{"formula": "nitrogen incorporated in place of oxygen in the amorphous InGaZnO₄ network", "case": "mean over 6 sites with 1 In + 1 Ga + 1 Zn around the replaced O", "xc": "HSE06", "remark": "a learned potential made the glass; not checked against measurements, and a related check on crystals missed", "O vacancy filling energy relative to ½N₂ (q = 0 empty, q = -1 filled, E_F at the CBM, negative if exothermic) [eV]": 0.02, "O vacancy filling energy relative to ½N₂ (q = +2 empty, q = -1 filled, E_F at the CBM, negative if exothermic) [eV]": 0.04}